Calculated properties

At the PBEsol level, C_O in La2Sc4Ge3O2 (I4/mmm, no. 139) (1 in 6) (remark: doubtful: it relaxed to a cell whose proportions differ from the given one's by over 8%) shows a near-Fermi-level density of states (DOS, window half-width ≈ 0.4 eV) of 0.538 states/eV per atom. At the r²SCAN level, Sn_Mg (next to 4 Mg and 4 Zr) in Mg2ZrRh intermetallic (F-43m, no. 216) (1 in 16) shows a near-Fermi-level density of states (DOS, window half-width ≈ 0.4 eV) of 0.727 states/eV per atom. At the HSEsol level, Nb2WSi3C6 (P3m1, no. 156) shows a near-Fermi-level density of states (DOS, window half-width ≈ 0.4 eV) of 0.210 states/eV per atom. According to PBEsol, neutral v_Mn (next to 2 Al, 6 Ga and 4 Mn) in Mn3Ga2Al intermetallic (Cmmm, no. 65) (36-atom cell) has a near-Fermi-level density of states (DOS, window half-width ≈ 0.4 eV) of 0.569 states/eV per atom, an electron spin polarization in an energy window around EF of -31.58 %, a net spin magnetic moment per cell of 40.02 μ_B and a max. atomic spin moment ms of 2.546 μ_B. According to rVV10, neutral v_Se in TaMoS3Se (P-3m1, no. 164) (36-atom cell) has a near-Fermi-level density of states (DOS, window half-width ≈ 0.4 eV) of 0.317 states/eV per atom. At the BLYP level, titanium iridium oxide (Ti3IrO) (I4/mcm, no. 140) shows a near-Fermi-level density of states (DOS, window half-width ≈ 0.4 eV) of 0.846 states/eV per atom. At the rev-vdW-DF2 level, neutral v_Ir in iridium palladium silicide (Ir2PdSi2) (P4/mbm, no. 127) (40-atom cell) shows a near-Fermi-level density of states (DOS, window half-width ≈ 0.4 eV) of 0.355 states/eV per atom. At the PBEsol level, Sn3Ge2 (C2) shows a near-Fermi-level density of states (DOS, window half-width ≈ 0.4 eV) of 0.118 states/eV per atom. According to PBEsol, IrCo2Ni intermetallic (I-4m2, no. 119) has a near-Fermi-level density of states (DOS, window half-width ≈ 0.4 eV) of 1.484 states/eV per atom, an electron spin polarization in an energy window around EF of -14.51 % and a max. atomic spin moment ms of 1.498 μ_B. At the r²SCAN+D3(BJ)-ATM+SOC level, Pt_Ag (site 6 of 6) in Ag2Cu intermetallic (P3m1, no. 156) (1 in 24) shows a near-Fermi-level density of states (DOS, window half-width ≈ 0.4 eV) of 0.265 states/eV per atom. According to OFR2, a neutral Hf-on-V antisite (site 2 of 3) in HfNb2V3N6 (P3m1) (48-atom cell) (remark: doubtful: the average over energy may be far from the value at the Fermi level itself, and can even change the other way) has a near-Fermi-level density of states (DOS, window half-width ≈ 0.4 eV) of 0.364 states/eV per atom. At the PBEsol level, Pb_Ge in Pd6Ge2As (P31m, no. 157) (1 in 12) shows a near-Fermi-level density of states (DOS, window half-width ≈ 0.4 eV) of 0.247 states/eV per atom. At the HSE06 level, neutral B_i in Mg6ZnGa intermetallic (C2/m, no. 12) (32-atom cell) shows a near-Fermi-level density of states (DOS, window half-width ≈ 0.4 eV) of 0.321 states/eV per atom. At the r²SCAN-L level, neutral v_Au in Pd2AuIn intermetallic (P4/mmm, no. 123) (32-atom cell) shows a near-Fermi-level density of states (DOS, window half-width ≈ 0.4 eV) of 0.255 states/eV per atom. According to r²SCAN+SOC, neutral v_Ba in BaCuSn intermetallic (P-6m2, no. 187) (24-atom cell) has a near-Fermi-level density of states (DOS, window half-width ≈ 0.4 eV) of 0.729 states/eV per atom. At the rVV10 level, strontium calcium magnesium germanide (SrCaMg8Ge6) (I4/mmm, no. 139) shows a near-Fermi-level density of states (DOS, window half-width ≈ 0.4 eV) of 0.208 states/eV per atom. At the HSE06 level, O substituting for C in YCoC (P42/mmc) (1 in 8) shows a near-Fermi-level density of states (DOS, window half-width ≈ 0.4 eV) of 0.175 states/eV per atom, an electron spin polarization in an energy window around EF of -12.60 % and a max. atomic spin moment ms of 1.917 μ_B. According to BEEF-vdW, HfFeRhIn (F-43m) has a near-Fermi-level density of states (DOS, window half-width ≈ 0.4 eV) of 0.421 states/eV per atom. According to HISS, calcium niobium germanide (CaNbGe) (I4/mmm, no. 139) has a near-Fermi-level density of states (DOS, window half-width ≈ 0.4 eV) of 0.471 states/eV per atom. At the LDA level, LaPd2Al3 (P6/mmm) shows a near-Fermi-level density of states (DOS, window half-width ≈ 0.4 eV) of 0.492 states/eV per atom. At the HSEsol level, manganese cobalt germanide (MnCo2Ge) (P4/mmm, no. 123) shows a near-Fermi-level density of states (DOS, window half-width ≈ 0.4 eV) of 0.484 states/eV per atom, an electron spin polarization in an energy window around EF of -34.82 % and a max. atomic spin moment ms of 3.631 μ_B. Experimentally, MnCo2Ge (L21, Fm-3m) has an ordered moment of 3.6 μB (for Mn). At the r²SCAN+rVV10 level, Pd_Cu (site 1 of 2) in luzonite Cu3AsS4 (1 in 15) shows a near-Fermi-level density of states (DOS, window half-width ≈ 0.4 eV) of 0.247 states/eV per atom. According to HSE06, Ir substituting for Rh (next to 1 P) in Rh2Ni2AsP (P4mm) (1 in 8) has a near-Fermi-level density of states (DOS, window half-width ≈ 0.4 eV) of 0.102 states/eV per atom. According to r²SCAN+SOC, neutral Sc_Pt in Sc4Pt2AgCu intermetallic (R-3m, no. 166) (32-atom cell) has a near-Fermi-level density of states (DOS, window half-width ≈ 0.4 eV) of 0.708 states/eV per atom.